{"formula": "Y5Ge3", "sg": "Fmmm", "xc": "BEEF-vdW", "density of states within about 0.4 eV of the Fermi level [states/eV per atom]": 0.999}